First-principles data

At the r2SCAN+rVV10//rev-vdW-DF2 level, the reaction CH2CHCHCO* → CH2CCHCO* + H* on Al/Ru-terminated RuAl(110) (remark: the same calculation in rev-vdW-DF2 missed its lab check; the slab's lower magnetic state isn't used) shows an activation barrier from the adsorbed reactant of 0.75 eV and an energy of the transition state relative to the gas-phase reactant of -2.46 eV.